Simulation summary

compound; symmetry; system; functional; remark; result; experiment
Ni3Zn2Al; Cmmm; -; PET-OMat-S (machine-learned potential); -; min. optical phonon freq. at Γ (imag. as negative) 121.1 cm⁻¹; -
MgZn3Se3Te; P3m1; -0.5% (11-20) biaxial strain; DFT (PBEsol); -; "strain-induced change in total energy 0.364 meV atom⁻¹; average in-plane normal stress (+ tensile, − compressive) -0.472 GPa"; -
HRhS2; Pmn21; -; rVV10; without LO-TO splitting; highest-frequency Γ mode without LO–TO splitting 2495 cm⁻¹; -
LaNiBi; F-43m; -; DFT (PBEsol); -; "elastic stiffness constant C44 28.40 GPa; VRH Poisson's ratio 0.277; aggregate compressional wave velocity VP 3.852 km/s; polycrystalline transverse sound velocity 2.138 km/s; θD from the mean sound velocity 244.9 K"; -
barium zirconium selenide; Cmmm; fixed BaZrS3 cell; r2SCAN meta-GGA; -; min. optical phonon freq. at Γ (imag. as negative) -29.42 cm⁻¹; -
MgLa2; Cmcm; (001)-plane biaxial strain: +1%, cell clamped out of plane; DFT (PBEsol); -; min. optical phonon freq. at Γ (imag. as negative) 24.68 cm⁻¹; -
Zr2PtAu; P4/mmm; -; HSE06 hybrid DFT; -; "average DOS within approximately ±0.2 eV of the Fermi level 0.829 states/eV per atom; average band velocity magnitude at EF 5.952 10⁵ m/s"; -
Zn2HfO4; Cmmm; -; r2SCAN+D3(BJ)-ATM; -; "ε∞ (isotropic average) 4.204; static refractive index n(0) averaged over directions 2.050"; -
YPd3Al2; P6/mmm; -; PBEsol+DMFT; -; "largest local d moment surviving at long times in the paramagnet 0.011 μB; max. instantaneous d moment 0.706 μB; quasiparticle mass enhancement factor m*/mb 1.011"; -
Ca2Si3; Immm; -; HSE06 hybrid DFT; -; calculated energy band gap 0.0 eV; -
lanthanum sulfofluoride; P-6m2; -; r2SCAN+D3(BJ); -; "ε∞ (isotropic average) 5.237; static refractive index n(0) averaged over directions 2.288; extraordinary minus ordinary refractive index 0.062"; LaSF (tetragonal, PbFCl type, P4/nmm): refractive index = 2.06 (least principal value, immersion)
Ta2V3Co; R-3m; -; r2SCAN meta-GGA; -; ΔHf -0.2 eV/atom; -
Zr3Pd4BiAs3; I222; -; GW (G0W0 from r2SCAN); -; calculated energy band gap 0.9 eV; -
AgPd3AuSn; P1; -; DFT (PBEsol); -; "average DOS within approximately ±0.4 eV of the Fermi level 0.381 states/eV per atom; arithmetic mean of the Voigt and Reuss shear moduli 40.97 GPa; VRH Young's modulus 113.4 GPa; frequency of the highest optical mode at Γ in the computed cell 186.9 cm⁻¹; VRH Poisson's ratio 0.384; aggregate compressional wave velocity VP 4.137 km/s"; -
Ag2ZnSiTe4; I-4; -; r2SCAN meta-GGA; -; directionally averaged hole effective mass (harmonic mean) 0.241 m_e; -
TaAu2Cu; P4/mmm; -; EAM (force field); doubtful: it relaxed to a cell whose proportions differ from the given one's by over 8%; "elastic stiffness constant C44 61.15 GPa; VRH Poisson's ratio 0.423; aggregate compressional wave velocity VP 3.049 km/s; polycrystalline transverse sound velocity 1.115 km/s; θD from the mean sound velocity 148.3 K"; -